Calculated properties

With r2SCAN+D3(BJ), we obtain for a freestanding sheet of BiSbSe2Te (uniaxially strained by +4% along a shortest lattice vector) a strain energy per atom of 8.509 meV atom⁻¹ and a uniaxial stress (tension positive) of 2.230 N/m.
With GGA-PBEsol, we obtain for TaNbAsP (space group Pmm2) (-1.6% [010] uniaxial strain) a strain energy per atom of 2.881 meV atom⁻¹ and a uniaxial stress (tension positive) of -3.427 GPa.
Calculations on In2Ge2O7 (space group Fd-3m) (+2.4% uniaxial strain along [111], other dimensions held) with MACE-MPA-0 (machine-learned potential) yield a strain energy per atom of 5.071 meV atom⁻¹ and a uniaxial stress (tension positive) of 5.792 GPa.
With GGA-PBEsol, we obtain for Pt3NiAl4 (space group R3) ((0001)-plane biaxial strain: +2.4%, cell clamped out of plane) a strain energy per atom of 20.64 meV atom⁻¹ and a mean in-plane stress (negative in compression) of 9.359 GPa.
Calculations on InGaAlN3 (space group P3m1) (+3.6% [0001] uniaxial strain) with PET-MAD-S 1.6 (machine-learned potential) yield a strain energy per atom of 14.93 meV atom⁻¹ and a uniaxial stress (tension positive) of 10.87 GPa.
Calculations on Ba2SrTi3O9 (space group P4mm) (+1.6% biaxial strain in the (001) plane, other dimensions held) with LDA yield a strain energy per atom of 8.025 meV atom⁻¹ and a mean in-plane stress (negative in compression) of 6.848 GPa.
With PET-OMAD-S (machine-learned potential), we obtain for vanadia (V2O5) (space group Pmmn) (uniaxial [100] strain of +2%, laterally clamped) (remark: doubtful: it relaxed to a cell whose proportions differ from the given one's by over 8%) a strain energy per atom of 3.425 meV atom⁻¹ and a uniaxial stress (tension positive) of 4.274 GPa.
With GGA-PBEsol, we obtain for YSc4InN6 (space group Cm) (+2% biaxial strain in the (100) plane) a strain energy per atom of 10.30 meV atom⁻¹ and a mean in-plane stress (negative in compression) of 6.736 GPa.
With PET-OMat-S (machine-learned potential), we obtain for NbTi3O8 (space group C2/m) ((001)-plane biaxial strain: +1.5%, cell clamped out of plane) a strain energy per atom of 7.245 meV atom⁻¹ and a mean in-plane stress (negative in compression) of 6.771 GPa.
Calculations on TiCoCu2 (space group P4mm) (+1.5% biaxial strain in the (001) plane, other dimensions held) with MACE-MPA-0 (machine-learned potential) yield a strain energy per atom of 5.817 meV atom⁻¹ and a mean in-plane stress (negative in compression) of 4.735 GPa.
Calculations on high quartz (silicon dioxide) ((0001) in-plane biaxial strain of +1.5%) with GGA-PBEsol yield a strain energy per atom of 2.509 meV atom⁻¹ and a mean in-plane stress (negative in compression) of 2.114 GPa.
With PET-OMAD-S (machine-learned potential), we obtain for Ta2WMoP4 (space group Pmm2) (+0.5% [100] uniaxial strain) a strain energy per atom of 0.218 meV atom⁻¹ and a uniaxial stress (tension positive) of 0.947 GPa.
Calculations on SrC2N2Se2 (space group C2/c) (-3.6% [001] uniaxial strain) with PET-MAD-S 1.6 (machine-learned potential) yield a strain energy per atom of 3.262 meV atom⁻¹ and a uniaxial stress (tension positive) of -1.494 GPa.
With GFN1-xTB (tight binding), we obtain for SnSi3CGe3 (space group Cm) (-1.5% uniaxial strain along [010]) a strain energy per atom of 0.596 meV atom⁻¹ and a uniaxial stress (tension positive) of -0.668 GPa.
Calculations on Ga2AlNSb2 (space group I-4m2) ((110) in-plane biaxial strain of -1%) with PET-MAD-S 1.6 (machine-learned potential) yield a strain energy per atom of 1.431 meV atom⁻¹ and a mean in-plane stress (negative in compression) of -1.023 GPa.
With rigid-ion Morse (force field), we obtain for tetragonal BaTiO3 (space group P4mm) (+0.8% biaxial strain in the (100) plane) (remark: doubtful) a strain energy per atom of 1.037 meV atom⁻¹ and a mean in-plane stress (negative in compression) of 1.606 GPa.
Calculations on CuAu-ordered GaAlN2 ((110) in-plane biaxial strain of +3%) with GGA-PBEsol yield a strain energy per atom of 14.76 meV atom⁻¹ and a mean in-plane stress (negative in compression) of 7.035 GPa.
With PET-OMAD-S (machine-learned potential), we obtain for HZO (HfZrO4) (space group P21) ((100)-plane biaxial strain: +1.6%, cell clamped out of plane) a strain energy per atom of 8.478 meV atom⁻¹ and a mean in-plane stress (negative in compression) of 7.148 GPa.
Calculations on PbSiF6 (space group R-3) (+0.5% biaxial strain in the (10-10) plane) with LDA yield a strain energy per atom of 0.044 meV atom⁻¹ and a mean in-plane stress (negative in compression) of 0.279 GPa.
Calculations on InBP2 (space group P3m1) (+1% [0001] uniaxial strain) with MACE-MPA-0 (machine-learned potential) yield a strain energy per atom of 0.569 meV atom⁻¹ and a uniaxial stress (tension positive) of 0.966 GPa.
With PET-MAD-S 1.6 (machine-learned potential), we obtain for Cu15Al4 (space group P4/mmm) ((001) in-plane biaxial strain of -2%) a strain energy per atom of 3.922 meV atom⁻¹ and a mean in-plane stress (negative in compression) of -2.616 GPa.
With r²SCAN, we obtain for CdZnS2 (space group P3m1) (-4.5% biaxial strain in the (0001) plane, other dimensions held) a strain energy per atom of 45.56 meV atom⁻¹ and a mean in-plane stress (negative in compression) of -7.937 GPa.
With r²SCAN, we obtain for cubic K2SnBr6 (space group Fm-3m) (-0.8% biaxial strain in the (001) plane) a strain energy per atom of 0.334 meV atom⁻¹ and a mean in-plane stress (negative in compression) of -0.172 GPa.
Calculations on In2PSb (space group P3m1) ((0001) in-plane biaxial strain of +1%) with MACE-MPA-0 (machine-learned potential) yield a strain energy per atom of 1.876 meV atom⁻¹ and a mean in-plane stress (negative in compression) of 0.954 GPa.
Calculations on Hf3ZrO8 (space group P1) (+4.5% [010]/[001] shear strain) with SevenNet-l3i5 (machine-learned potential) yield a strain energy per atom of 6.329 meV atom⁻¹ and a shear stress of 3.771 GPa.
Calculations on In3Ga3WO12 (space group R3) ((0001) in-plane biaxial strain of -1%) with r2SCAN+rVV10 yield a strain energy per atom of 1.835 meV atom⁻¹ and a mean in-plane stress (negative in compression) of -2.236 GPa.
Calculations on Hf3V2N5 (space group R-3m) (+1% [0001] uniaxial strain) with MACE-MPA-0 (machine-learned potential) yield a strain energy per atom of 0.843 meV atom⁻¹ and a uniaxial stress (tension positive) of 2.486 GPa.
Calculations on Ge5C3 (space group P-43m) (+1% [001] uniaxial strain) with GGA-PBE yield a strain energy per atom of 0.710 meV atom⁻¹ and a uniaxial stress (tension positive) of 1.790 GPa.
Calculations on Al3PAs2 (space group I-4m2) (+3.6% [001] uniaxial strain) with GFN1-xTB (tight binding) yield a strain energy per atom of 5.097 meV atom⁻¹ and a uniaxial stress (tension positive) of 2.217 GPa.
With PET-OMat-S (machine-learned potential), we obtain for MnFePd3Ni3 (space group P-4m2) ((001)-plane biaxial strain: +1%, cell clamped out of plane) a strain energy per atom of 2.835 meV atom⁻¹ and a mean in-plane stress (negative in compression) of 3.373 GPa.
Calculations on InGa2ScN4 (space group P-42m) (-2% [100] uniaxial strain) with MACE-MPA-0 (machine-learned potential) yield a strain energy per atom of 1.409 meV atom⁻¹ and a uniaxial stress (tension positive) of -1.634 GPa.
With PET-MAD-S 1.6+D3(BJ) (machine-learned potential), we obtain for half-Heusler yttrium platinum bismuthide (+1% [111] uniaxial strain) a strain energy per atom of 0.735 meV atom⁻¹ and a uniaxial stress (tension positive) of 0.958 GPa.